DFT results

Within PBEsol, a neutral B antisite on the Ga site (site 1 of 3) in Al2As6BGa3 (space group P3m1) (48-site supercell, all Δμ = 0 relative to the elemental phases) is found to have a formation energy E_f of 1.40 eV.
A neutral Rb vacancy defect in F6Rb2Rh (space group P-3m1) (27-site supercell, all Δμ = 0 relative to the elemental phases) was studied in AM05 (remark: doubtful: it includes the strain energy of another functional's geometry), where its formation energy E_f equals 5.30 eV.
Within PBEsol, Al3In2P2Sb3 (space group Imm2) (remark: doubtful) is found to have an electron effective mass m* of 0.09 mₑ.
InPt2Sn3Sr2 (space group Cm) was studied in PBEsol, where its average volume per atom equals 24.1 A^3/atom.
A (101)-oriented surface of Rb2PdI6 (rubidium hexaiodopalladate(IV)) (space group I4/m) (slab thickness = 6.3 Å) was studied in r2SCAN, where its surface formation energy equals 0.08 J m-2.
Ge2Si6TaTi3 (space group C222) was studied in SCAN+rVV10, where its D(E) averaged from about 0.4 eV below to about 0.4 eV above EF equals 0.273 states/eV per atom.
K2S4SrZn2(010) surface (space group C2/m) (slab thickness = 4.0 Å) was studied in PBEsol, where its calculated bandgap equals 2.55 eV.
Within r2SCAN, AlAs2GaIn4P4 (space group Cm) is found to have an electron effective mass m* of 0.09 mₑ.
Within r2SCAN, CuMn5S8 (space group I-4m2) is found to have a D(E) averaged from about 0.4 eV below to about 0.4 eV above EF of 0.418 states/eV per atom, a spin polarization ratio near the Fermi energy of 93.62 % and a largest on-site spin moment of 4.076 Bohr magnetons.
Within MS-PBEl, a neutral Sr interstitial in Rh4Sb3Sr2Y (space group P-4m2) (30-atom supercell) (remark: doubtful: the average over energy may be far from the value at the Fermi level itself, and can even change the other way) is found to have a D(E) averaged from about 0.4 eV below to about 0.4 eV above EF of 0.560 states/eV per atom.
Within r2SCAN, a neutral In vacancy (next to 4 P) in In2Ga4P5Sb (space group Cm) (36-atom cell) (remark: doubtful: the moment doesn't fit the electron count, so bands are partly filled on this k-mesh) is found to have a total spin moment per cell of 0.558 Bohr magnetons and a largest on-site spin moment of 0.076 Bohr magnetons.
Within r2SCAN, ordered PbSe0.5Te0.5(100) surface (space group Pmn21) (slab thickness = 9.1 Å) is found to have a surface formation energy of 0.25 J m-2.